First-principles data

C₁₆H₃₂Cl₂Ga₂N₂O₂ in P-1, #2 | r2SCAN+rVV10 | energy spacing of the two uppermost valence bands 0.13 eV
holmium lutetium nitride (Ho₂LuN₃) in P-3m1, #164 | r2SCAN | energy spacing of the two uppermost valence bands 0.00 eV
BaSO3 in Pm | r2SCAN | energy spacing of the two uppermost valence bands 0.01 eV
ZnS2 in Pa-3 | r2SCAN | energy spacing of the two uppermost valence bands 0.00 eV
margarosanite (Ca₂PbSi₃O₉) | r2SCAN | energy spacing of the two uppermost valence bands 0.00 eV
PdGa₂Br₆Cl₂ in C2/m, #12 | r2SCAN+rVV10 | energy spacing of the two uppermost valence bands 0.00 eV
calcium tin selenide (Ca₃SnSe₄) in P4/mmm, #123 | r2SCAN+rVV10 | energy spacing of the two uppermost valence bands 2.35 eV
barium neodymium silver sulfide (BaNdAgS₃) in Cmcm, #63 | r2SCAN+rVV10 | energy spacing of the two uppermost valence bands 0.00 eV
K2Ce(PO4)2 in P21/c | r2SCAN | energy spacing of the two uppermost valence bands 0.00 eV
Ag₃B₅O₉ in P2₁2₁2₁, #19 | r2SCAN | energy spacing of the two uppermost valence bands 0.00 eV
RbZnPS₄ in P2₁/m, #11 | r2SCAN+rVV10 | energy spacing of the two uppermost valence bands 0.35 eV
Sr₄SCl₆ in P4₂/nmc, #137 | r2SCAN+rVV10 | energy spacing of the two uppermost valence bands 0.00 eV
Cs₄B₉S₉ in P-1, #2 | r2SCAN | energy spacing of the two uppermost valence bands 0.00 eV
Na3As-type sodium antimonide | r2SCAN+rVV10 | energy spacing of the two uppermost valence bands 0.00 eV
LaInS3 in P21/m | r2SCAN+rVV10 | energy spacing of the two uppermost valence bands 0.00 eV
C₆H₁₈Si₂Te in C2/c, #15 | r2SCAN+rVV10 | energy spacing of the two uppermost valence bands 0.00 eV